According to DD-PBE0 on HSE06 geometries, Si on C's site next to vanadium (V, which isn't a vacancy) on Si's site in 4H-SiC (P63mc) (4H polytype, charge +2, spin 1/2, on the hexagonal site of C and the hexagonal site of Si, about Cs symmetry, nucleus: Si with 4 C at 1.86 to 1.93 Å and 1 V at 2.64 Å, 2.64 Å from the atom with the most spin) has a Voronoi spin population of the atom of 0.015 electrons.